Computed values

WC predicts that K2Zn2ScInCl12 in C2 (remark: doubtful: it includes the strain energy of another functional's geometry) has an energy of mixing from KZnInCl6 and KZnScCl6 in the P312 structure of -0.031 meV/atom.